Calculations on Ga on Hf's site next to interstitial H in HfZrO4 in Pc (polar orthorhombic phase, Hf and Zr in alternate (001) planes, charge -2) with r2SCAN yield a Bader charge of Hf (one atom 3.7 Å from the defect's centre) of 2.65 e, a Bader charge of Hf (one atom 4.5 Å from the defect's centre) of 2.65 e, a Bader charge of O (one atom 4.5 Å from the defect's centre) of -1.35 e, a Bader charge of O (one atom 4.7 Å from the defect's centre) of -1.35 e and a Bader charge of Zr (one atom 5.2 Å from the defect's centre) of 2.67 e.